Calculated properties

Crystal & Space group & Case & Method & Remark & Result \\
\hline
InMg$_5$Zn$_2$ & Fmmm, no. 69 & - & r2SCAN & - & density of states within about 0.4 eV of the Fermi level 0.365 states/eV per atom \\
HfN$_3$Ti$_2$ & P4/nmm, no. 129 & oxygen on the nitrogen site (O$_\text{N}$) (next to 6 Ti), 1 in 24 & HSE03 & - & density of states within about 0.4 eV of the Fermi level 0.328 states/eV per atom \\
LaMgSn & Fmmm, no. 69 & - & vdW-DF-C09 & - & density of states within about 0.4 eV of the Fermi level 0.527 states/eV per atom \\
RhPd3 & I4/mmm & - & PBEsol & - & density of states within about 0.4 eV of the Fermi level 1.624 states/eV per atom; spin polarisation near the Fermi level -2.18 %; largest spin moment on one atom 0.430 μB \\
YUBi2 & P4/mmm & - & PBEsol+SOC & - & density of states within about 0.4 eV of the Fermi level 1.520 states/eV per atom; largest spin moment on one atom 2.031 μB; largest orbital moment on one atom, in size 3.718 μB \\
LaNi2Si2 & P4/nmm & neutral La vacancy, 30-atom cell & LDA & - & density of states within about 0.4 eV of the Fermi level 0.617 states/eV per atom \\
MoN & P31c & As substituting for Mo (site 1 of 2), 1 in 24 & HSE03 & - & density of states within about 0.4 eV of the Fermi level 0.319 states/eV per atom \\
BiSb2Te4 & R-3m & neutral Sb-on-Te antisite (3-fold site), 28-atom cell & vdW-DF2 & doubtful & density of states within about 0.4 eV of the Fermi level 0.397 states/eV per atom \\
Ca$_2$Pd$_3$Si & R$\bar{3}$m, no. 166 & gallium on the silicon site (Ga$_\text{Si}$), 1 in 4 & r2SCAN & - & density of states within about 0.4 eV of the Fermi level 0.323 states/eV per atom \\
copper(I) telluride & C2/m, no. 12 & bismuth on the tellurium site (Bi$_\text{Te}$), 1 in 8 & r2SCAN+SOC & - & density of states within about 0.4 eV of the Fermi level 0.247 states/eV per atom \\
copper germanium sulfide & Cm, no. 8 & ruthenium on the germanium site (Ru$_\text{Ge}$), 1 in 5 & r2SCAN+D3(BJ)-ATM & - & density of states within about 0.4 eV of the Fermi level 0.171 states/eV per atom \\
Si2CGe & Pmc21 & - & MS2 & - & density of states within about 0.4 eV of the Fermi level 0.075 states/eV per atom \\